Computed values

| Formula | Space group | System | Method | EA [eV] |
|---|---|---|---|---|
| TaNbAsP | Imm2 | (010) surface, 3.4 Å film | DFT-PBE | 4.75 |
| O4S2Sn3 | - | 2D sheet | r2SCAN+D3(BJ) | 4.44 |